Calculated properties

crystal & space group & case & theory & remark & work function Φ [eV] \\
\hline
CaLaCo$_{4}$P$_{4}$ & P4/mmm & (101)-oriented surface, film thickness 3.5 Å & hybrid DFT (HSE06) & doubtful & 4.64 \\